First-principles data

At the r2SCAN on HSE06 geometries level, a Li–La defect pair (Li(i)–La(Hf)) in monoclinic HfO2 (charge +2, spin 1, about C1 symmetry, nucleus: O with 1 Li at 2.03 Å, 2 Hf at 2.08 to 2.30 Å, 1 O at 2.22 Å and 1 La at 2.38 Å, with the most spin) (remark: in a test radical the isotropic part was over 25% off the all-electron value) shows an isotropic hyperfine parameter a for ¹⁷O of -44.1 MHz and an anisotropic part b of the ¹⁷O hyperfine interaction (A∥ = a_iso + 2b) of -39.5 MHz.